| crystal | symmetry | functional | energy of formation [eV/atom] | experiment |
|---|---|---|---|---|
| monoclinic CuRh4MnSr4 | #10 | DFT (r2SCAN) | -0.2 | - |
| tetragonal SnFe4Ti2Si | #123 | DFT (r2SCAN) | -0.3 | - |
| orthorhombic Ag2PdCl4 (silver tetrachloropalladate) | #64 | r2SCAN+rVV10 | -0.7 | - |
| tetragonal AuCu | #141 | DFT (r2SCAN) | 0.0 | AuCu (phase not stated): formation enthalpy -4.46 kcal/mol (298.15 K) |
| monoclinic V4TaS8 | #8 | DFT (r2SCAN) | -1.2 | - |
| tetragonal SnAu4Pd5 | #115 | DFT (r2SCAN) | -0.3 | - |
| HfZr2WC4 | P63mc | DFT (r2SCAN) | -0.8 | - |
| monoclinic WVNaRb4O4F8 | #8 | r2SCAN+rVV10 | -2.9 | - |
| hexagonal Zr4As5 | #194 | DFT (r2SCAN) | -1.1 | - |
| monoclinic Cu4LiO8 | #12 | DFT (r2SCAN) | -0.5 | - |
| AgInSn2Se2S4 | I41/amd | DFT (r2SCAN) | -0.5 | - |
| triclinic Sn7Ge15IrO48P | #1 | r2SCANh | -1.7 | - |